Ga2TeSe (space group P3m1), P3m1 order with 0% unlike pairs by MACE-MPA-0+D3(BJ) (machine-learned potential) → E<sub>rel</sub> (reference: P-6m2 ordering, 33% unlike pairs) 12.95 meV/atom